Computed values

## CaMgTi2O6 (C2/c)
r2SCAN meta-GGA results
Pugh's ratio B/G: 2.37
longitudinal sound velocity: 6.06 km/s
shear wave velocity: 3.15 km/s
mean sound velocity v_m: 3.52 km/s
Debye temperature (Θ_D): 452 K
minimum phonon thermal conductivity: 1.3 W/m·K

## CuGeTeO6 (C2/c)
r2SCAN+U results
largest on-site spin moment (sphere-integrated): 0.77 μB
average spin splitting within 1 eV below the valence band maximum: 0.034 eV
average spin splitting within 1 eV above the conduction band minimum: 0.070 eV
energy by which the best altermagnetic configuration is favored over the best non-altermagnetic one: -0.1 meV per magnetic atom

## MnTa4Se8 (F-43m)
r2SCAN meta-GGA results
3d-projected electron count per Mn site in the occupied bands: 5.3
DOS-weighted average of E − E_VBM over occupied Mn 3d states: -2.94 eV
5d-projected electron count per Ta site in the occupied bands: 3.8
DOS-weighted average of E − E_VBM over occupied Ta 5d states: -2.73 eV
4p-projected electron count per Se site in the occupied bands: 4.5
DOS-weighted average of E − E_VBM over occupied Se 4p states: -3.28 eV

## ordered Rb0.5K0.5I (R-3m)
r2SCAN+rVV10 results
calculated band-gap energy: 4.49 eV

## RbTb2Ag3Te5 (Cmcm)
r2SCAN+rVV10 results
electric field gradient V_zz at Rb: 1.08 ×10²¹ V/m²
(V_xx − V_yy)/V_zz at the Rb site: 0.67
magnitude of e²qQ/h at the Rb site: 3.49 MHz
highest ν_NQR(Rb): 1.87 MHz

## Tc2O3Br4 (C2/m)
r2SCAN+rVV10 results
d_NN(Tc–O): 1.82 angstrom
d_NN(Tc–Br): 2.44 angstrom

## Y7Ni2Te2 (Imm2)
r2SCAN meta-GGA results
magnetic moment per atom: 0.08 μB per atom

## ScZr6Ti2 (C2/c)
r2SCAN meta-GGA results
V/N: 22.3 Å³ per atom